Calculated properties

Crystal, Case, Method, Remark, H–C distance of the forming or breaking bond in the activated complex [Å], Ru–N distance of the forming or breaking bond in the activated complex [Å], N–H distance of the forming or breaking bond in the activated complex [Å], "rTS(Ru–C), shortest of 5 reacting contacts [Å]", "d(Ru–C)_TS, longest of 5 reacting pairs [Å]"
"amorphous Si₃N₄ film surface with NH₂ and NH site densities of 4.3 and 4.3 nm⁻², respectively", "reaction N-H* + RuCpEt(CO)2 → N-RuEt(CO)2* + CpH (RuCpEt(CO)2 = dicarbonyl(cyclopentadienyl)(ethyl)ruthenium) at a full inhibitor layer of acetic acid (bound by AcOH + NH2* → C2H3O2* + NH3; 4.3 per nm²), less one molecule per cell,, 1.16 nm² of surface per supercell", r2SCAN+rVV10, one patch of a glass that a learned potential made; the slab has a lower form, 1.31, 2.23, 1.45, 2.46, 3.89